{"compound": "K2Au2GeSe4", "system": "(010) film, about 10 Å thick (on the ordered crystal's own axes), with Te for the outermost Se", "method": "DFT (PBE)", "mean distance to the nearest neighbour [Å]": 2.657, "height between the outermost atoms [Å]": 10.33, "distance from a replaced site to the nearest atom of the rest of the film [Å]": 2.584}
{"compound": "Hf₃TiC₂N₂", "space_group": "P4mm, #99", "method": "PET-OMAD-S (machine-learned potential)", "lowest optical phonon at the zone centre (negative if imaginary) [cm⁻¹]": 102.6}
{"compound": "L12 Fe3Pt", "space_group": "Pm-3m", "system": "(111) surface, 8.5 Å film", "method": "DFT (PBE)", "net moment [μB per atom]": 2.1}
{"compound": "Co2Ni", "space_group": "P-3m1", "method": "DFT (PBEsol)", "volume [Å³ per atom]": 10}
{"compound": "InGaO₃", "space_group": "R3c, #161", "measured": "InGaO3 (β-Ga2O3 type, C2/m): band gap = 3.3 eV (approximate)", "method": "revPBE", "theoretical band gap [eV]": 1.5}
{"compound": "CdHgSTe", "space_group": "R3m", "system": "neutral Cd interstitial, 28-atom cell, from the pure elements", "method": "DFT (PBEsol)", "defect formation energy [eV]": 0.7}
{"compound": "scheelite hafnium germanate", "system": "gallium on the germanium site (Ga_Ge), 1 out of 4", "method": "DFT (PBEsol)", "lattice constant a [Å]": 4.869, "lattice constant c [Å]": 10.41, "mean distance from the doped site to its 4 nearest neighbours [Å]": 1.858, "change in volume per atom [%]": 0.862}
{"compound": "LiAuO", "space_group": "Cmme, #67", "system": "neutral gold monovacancy (V_Au), 24-atom simulation cell, with respect to the elemental phases", "method": "DFT (PBEsol)", "defect formation energy [eV]": 0.9}
{"compound": "IrCoGe₂ (001)", "space_group": "P2₁, #4", "system": "film thickness 14.4 Å", "method": "DFT (PBEsol)", "surface energy [J/m²]": 1.4}
{"compound": "BiGaO₃", "space_group": "C2/m, #12", "method": "DFT (PBE)", "lattice constant a [Å]": 12.34, "lattice constant b [Å]": 3.241, "lattice constant c [Å]": 7.169, "density [g/cm³]": 7.860, "mean distance to the nearest neighbour [Å]": 2.049, "β of the conventional cell [°]": 105.7}
{"compound": "indium monobismuthide (001)", "space_group": "P4/nmm, #129", "system": "film thickness 19.5 Å", "method": "PW91", "remark": "doubtful: it includes the strain energy of another functional's geometry", "surface energy [J/m²]": 0.1}
{"compound": "YScN₂", "space_group": "P4/mmm, #123", "method": "DFT (PBE)", "bulk modulus [GPa]": 174}